Calculated properties

Formula; Space group; Case; Theory; Remark; Result
LaPd₄B; #191; neutral antisite Pd on the La sublattice (PdLa) (6-fold site), 36-atom host supercell, chemical potentials taken from the elemental phases; DFT (r2SCAN); -; E_f 4.13 eV
Sr₂AgBi(1 1 0) surface; #225; 11.2 Å thick film; TM; -; valence band maximum below the vacuum level 2.96 eV
Sb₄Se₃; #166; neutral interstitial O atom (Oᵢ), 28-atom simulation cell; rev-vdW-DF2; -; computed energy of the lowest unoccupied state relative to the highest occupied state 0.000 eV
TaHf₂S₄TeSe; #8; -; MS0; doubtful: it includes the strain energy of another functional's geometry; formation energy per atom -1.11 eV atom⁻¹